Simulation summary

Task: estimate the GGA-PBEsol result for randomly distributed Mg_Al substitutional defects in IrAl [Pm-3m, no. 221] (11.8 per 100 lattice sites, or 24% of the Al sites).
Answer: ρ 13.4 g cm⁻³ and volume dilatation referred to a perfect lattice of as many sites (uncertain by no less than 0.5 percentage points) 1.5 %

Task: estimate the GGA-PBEsol result for randomly distributed W_Al substitutional defects in Al [Fm-3m, no. 225] (2.9 per 100 lattice sites).
Answer: ρ 3.26 g cm⁻³ and volume dilatation referred to a perfect lattice of as many sites (uncertain by no less than 0.5 percentage points) -1.0 %

Q: What does r2SCAN+rVV10 give for polar orthorhombic (Pca21) HfO2 with Sc on 6.25% of the cation sites and Mo on 3.12% of the cation sites (stress-free, one quasi-random Hf29Sc2MoO64 cell)?
A: The mass density is 10.043 g cm⁻³ and the effective infrared-active mode frequency is 307 cm^-1.

Task: estimate the rev-vdW-DF2 result for solid Sc(C12H19N2)(C5H5)2 (C12H19N2 has SMILES CC(C)N=C([N-]C(C)C)C1=CC=CC1) (molecular crystal, space group P21/c, 4 formula units per primitive cell, hypothetical packing copied from the Y analogue).
Answer: ρ 1.246 g cm⁻³ and length of the crystallographic unique axis 28.722 Å

Task: estimate the GGA-PBEsol result for randomly located fluorine interstitial defects (F_i) in Ta [Im-3m, no. 229] (6.0 per 100 lattice sites).
Answer: ρ 16.7 g cm⁻³ and volume dilatation referred to a perfect lattice of as many sites (uncertain by no less than 0.5 percentage points) 3.4 %

Q: What does rev-vdW-DF2 give for solid Ag3(C10H10F7N2)3 (C10H10F7N2 has SMILES CC(C)(C)c1cc(C(F)(F)C(F)(F)C(F)(F)F)n[n-]1) (molecular crystal, space group P21/c, 4 formula units per primitive cell, an ordered model of a disordered crystal)?
A: The ρ is 1.986 g cm⁻³ and the length of the crystallographic unique axis is 30.641 Å.

Q: What does rev-vdW-DF2 give for solid-phase Cr(C5H5)(CO)3H (molecular crystal, space group P21/c, 4 formula units per primitive cell)?
A: The ρ is 1.704 g cm⁻³, the length of the crystallographic unique axis is 7.118 Å and the lowest Γ-point optical phonon wavenumber is 24 cm^-1.

Q: What does rev-vdW-DF2 give for solid Zn2(C9H18NO)2(Et)2 (C9H18NO has SMILES CC1(C)CCCC(C)(C)N1[O-]) (molecular crystal, space group P-1, 1 formula unit per primitive cell, an ordered model of a disordered crystal)?
A: The ρ is 1.342 g cm⁻³ and the lowest Γ-point optical phonon wavenumber is 25 cm^-1.

Task: estimate the r2SCAN+rVV10 result for Ga-P co-doped m-Hf0.5Zr0.5O2 (P21/c), 3.12 cat% Ga and 3.12 cat% P (stress-free, one quasi-random Hf15Zr15GaPO64 cell).
Answer: mass density 7.723 g cm⁻³ and effective infrared-active mode frequency 344 cm^-1

Q: What does rev-vdW-DF2 give for solid Mn(C10H27Si3)(C9H21Si2) (C10H27Si3 has SMILES C[Si](C)(C)[C-]([Si](C)(C)C)[Si](C)(C)C, C9H21Si2 has SMILES C[Si](C)(C)C=C[CH-][Si](C)(C)C) (molecular crystal, space group P-1, 2 formula units per primitive cell)?
A: The ρ is 1.122 g cm⁻³ and the lowest Γ-point optical phonon wavenumber is 28 cm^-1.

Q: What does GGA-PBEsol give for randomly distributed W_Cu substitutional defects in Cu [Fm-3m, no. 225] (12.0 per 100 lattice sites)?
A: The ρ is 10.9 g cm⁻³ and the volume dilatation referred to a perfect lattice of as many sites (uncertain by no less than 0.5 percentage points) is 5.8 %.

Q: What does GGA-PBEsol give for randomly placed Si vacancies in RhSi [Pnma] (12.0 per 100 lattice sites, or 24% of the Si sites) (remark: the lattice partly rebuilt itself on relaxing; a cell changed shape, which a film might not allow; not fully relaxed)?
A: The ρ is 8.49 g cm⁻³ and the volume dilatation referred to a perfect lattice of as many sites (uncertain by no less than 0.5 percentage points) is -10.0 %.